{"compound": "Sc8Te", "space_group": "P-62m", "method": "r2SCAN+SOC", "remark": "doubtful: it includes the strain energy of another functional's geometry", "ΔE_f [eV/atom]": -0.33}
{"compound": "Cd4ZnS4Te", "space_group": "Cm", "system": "neutral Cd vacancy (site 1 of 4), 30-atom cell, from the pure elements", "method": "r2SCAN+SOC", "remark": "doubtful: it includes the strain energy of another functional's geometry", "formation energy E_f [eV]": 3.07}
{"compound": "HgRh₃PdLa", "space_group": "R3m, no. 160", "method": "r2SCAN meta-GGA", "mean atomic volume [A^3/atom]": 18.1}
{"compound": "Ta4Cr3", "space_group": "Cmmm", "system": "Nb substituting for Ta (15-fold site), 1 in 16", "method": "r2SCAN meta-GGA", "DOS within ~0.4 eV of E_F [states/eV per atom]": 0.766}